How well do first-principles methods describe MAX-phase Ti2GeC?

### Debye temperature
| source | value | notes |
|---|---|---|
| measured | 625 K | 211 MAX phase, calorimetric |
| hybrid DFT (HSE06) | 640 K | calculated |
| DFT (PBEsol) | 627 K | calculated |
| PBE0 | 642 K | calculated |
| SCAN | 633 K | calculated |
| MS2 | 636 K | calculated |
| B3LYP | 590 K | calculated |
| optB88-vdW | 602 K | calculated |
| OFR2 | 622 K | calculated |
| revPBE | 596 K | calculated |
| revTPSS | 633 K | calculated |
| DFT (r2SCAN) | 626 K | calculated |
| AM05 | 631 K | calculated |
| DFT (LDA) | 638 K | calculated |
| PBE+D3 | 634 K | calculated |

### Band gap
| source | value | notes |
|---|---|---|
| measured | 0 eV | a metal, no gap |
| LAK | 0.00 eV | calculated |
| WC | 0.00 eV | calculated |
| DFT (r2SCAN) | 0.00 eV | calculated |
| AM05 | 0.00 eV | calculated |
| DFT (PBEsol) | 0.00 eV | calculated |
| r²SCAN+D3(BJ)-ATM | 0.00 eV | calculated |
| DFT (PBE) | 0.00 eV | calculated |
| rev-vdW-DF2 | 0.00 eV | calculated |
| HSE03 | 0.00 eV | calculated |
| RPBE | 0.00 eV | calculated |
| vdW-DF-C09 | 0.00 eV | calculated |
| hybrid DFT (HSE06) | 0.00 eV | calculated |
| vdW-DF2 | 0.00 eV | calculated |
| DFT (LDA) | 0.00 eV | calculated |

### Lattice constant c
| source | value | notes |
|---|---|---|
| measured | 12.93 Å | MAX phase |
| measured | 12.934 Å | 298 K |
| DFT (PBE) | 13 Å | calculated |
| MS2 | 12.88 Å | calculated |
| BEEF-vdW | 13 Å | calculated |
| DFT (LDA) | 12.77 Å | calculated |
| SCAN | 12.88 Å | calculated |
| BLYP | 13.1 Å | calculated |
| OFR2 | 12.84 Å | calculated |
| r²SCAN+rVV10 | 12.88 Å | calculated |
| PBE0 | 12.96 Å | calculated |
| r²SCAN0 | 12.92 Å | calculated |
| DFT (PBEsol) | 12.88 Å | calculated |
| hybrid DFT (HSE06) | 12.94 Å | calculated |
| r²SCANh | 12.94 Å | calculated |
| DFT (r2SCAN) | 12.9 Å | calculated |